| Crystal | Symmetry | Theory | Result |
|---|---|---|---|
| CaGaSb | Cmcm | r²SCAN+rVV10 | mean Bader basin volume (Ca) 14.8 Å³; mean Bader basin volume (Ga) 22.4 Å³; mean Bader basin volume (Sb) 44.2 Å³ |
| magnesium rhodium phosphide MgRh2P | Pnma | DFT (r2SCAN) | mean Bader basin volume (Mg) 5.3 Å³; mean Bader basin volume (Rh) 18.6 Å³; mean Bader basin volume (P) 14.6 Å³ |
| Cs3PSe4 | Pnma | r²SCAN+rVV10 | mean Bader basin volume (Cs) 39.0 Å³; mean Bader basin volume (P) 14.7 Å³; mean Bader basin volume (Se) 40.1 Å³ |
| K2SrMgCl6 | P21/c | r²SCAN+rVV10 | mean Bader basin volume (K) 21.3 Å³; mean Bader basin volume (Sr) 18.3 Å³; mean Bader basin volume (Mg) 5.5 Å³; mean Bader basin volume (Cl) 34.2 Å³ |
| praseodymium platinum iodide Pr3PtI3 | I4_132 | r²SCAN+rVV10 | mean Bader basin volume (Pr) 22.9 Å³; mean Bader basin volume (Pt) 37.8 Å³; mean Bader basin volume (I) 45.8 Å³ |
| yttrium nickel germanide Y6NiGe2 | P-62m | DFT (r2SCAN) | mean Bader basin volume (Y) 19.8 Å³; mean Bader basin volume (Ni) 34.2 Å³; mean Bader basin volume (Ge) 36.9 Å³ |
| Au-Ga compound Au4Ga | Cmmm | DFT (r2SCAN) | mean Bader basin volume (Au) 20.0 Å³; mean Bader basin volume (Ga) 12.1 Å³ |
| Ca-Ga-Al compound Ca3Ga3Al | C2/m | DFT (r2SCAN) | mean Bader basin volume (Ca) 15.7 Å³; mean Bader basin volume (Ga) 34.5 Å³; mean Bader basin volume (Al) 18.7 Å³ |